Calculated properties

We ran DFT (LDA) on La2PuB6C3 in R-3m, #166 (remark: not the ground state; doubtful: it includes the strain energy of another functional's geometry) and found that its formation energy from the elements is -0.37 eV/atom.
We ran DFT-PBEsol on NiSn2 intermetallic in Pnma, #62 and found that its formation energy from the elements is -0.20 eV/atom.
When LaRuSbO6 in P312 is calculated with N12 (remark: doubtful: it includes the strain energy of another functional's geometry), the formation energy from the elements is -1.90 eV/atom.
We ran SOGGA on the barium molybdenum tungsten oxide BaMoWO6 in P312, #149 and found that its formation energy from the elements is -2.27 eV/atom.